First-principles data

S6 Sn1 Ta1 Zr1 [Cm, no. 8] (-0.5% equibiaxial strain in (001)) was studied in rev-vdW-DF2, where its N(E) within ~0.2 eV of E$_{F}$ equals 0.247 states/eV per atom, its energy difference ΔE with respect to the unstrained lattice equals 0.340 meV per atom and its half-trace of the in-plane stress tensor (compression negative) equals -0.419 GPa.
Al1 Ir1 Mg1 Zr1 [F$\bar{4}$3m, no. 216] was studied in HSEsol, where its theoretical bandgap energy equals 1.49 eV.
aluminium monoselenide (AlSe) [I4/mmm, no. 139] was studied in LDA, where its atomic volume equals 19.3 Å^3/atom.
C2 Cl4 N3 P1 [Cmcm, no. 63] (+1% biaxial strain parallel to (001), zero out-of-plane strain) was studied in HSE06+D3, where its nearest-neighbor distance averaged over all atoms equals 1.553 Å, its shortest center-to-vertex distance in the P coordination polyhedron equals 1.607 Å and its maximum first-shell bond length around phosphorus equals 1.607 Å.
Ac2 O4 Zn1 [I4/mmm, no. 139] was studied in SevenNet-0 (machine-learned potential), where its atomic volume equals 15.1 Å^3/atom.
Fe2 Ru1 V1 [P4/mmm, no. 123] was studied in GGA-PBEsol, where its B$_{0}$ equals 247 GPa.
Within HSE, Cu5 Mg1 S5 Se1 [P3m1, no. 156] (-1.5% equibiaxial strain in (0001)) is found to have a theoretical bandgap energy of 0.00 eV.
C3 Ge3 Si4 [R3m, no. 160] (under 4.5 GPa pressure) was studied in r²SCAN, where its atomic volume equals 14.5 Å^3/atom.
Re1 V1 [Imma, no. 74] was studied in SOGGA, where its formation enthalpy equals -0.33 eV/atom.
KHSO3 [P-1] was studied in MACE-MPA-0 (machine-learned potential), where its atomic volume equals 15.4 Å^3/atom.
VMoN2 [Pmm2] was studied in GGA-PBEsol, where its theoretical bandgap energy equals 0.00 eV.
Within TPSS, OsNiF6 [R-3] (remark: doubtful: it includes the strain energy of another functional's geometry) is found to have a formation enthalpy of -1.60 eV/atom.
dipotassium manganese tetrafluoride (K$_{2}$MnF$_{4}$) [Fmmm, no. 69] was studied in mBJ, where its maximum atom-resolved spin moment equals 4.621 μ_B. Experiment gives K2MnF4 (tetragonal, I4/mmm) an ordered moment of 4.5 μB (for Mn, neutron diffraction).
Fe1 P1 Se1 [P2$_{1}$/c, no. 14] (uniaxial [001] strain of -0.75%) was studied in r²SCAN, where its energy difference ΔE with respect to the unstrained lattice equals 0.931 meV per atom and its uniaxial stress (tension positive) equals -2.667 GPa.
Within r2SCAN+D3(BJ), 1T-tantalum disulphide (uniaxial [11$\bar{2}$0] strain of -1.5%) is found to have a mean strain normal to the load axis of 0.322 %.
Within PET-OMat-S (machine-learned potential), Li2 Rb1 Se1 Te1 Tl1 [Pm, no. 6] (+3% equibiaxial strain in (001)) is found to have an atomic volume of 30.5 Å^3/atom.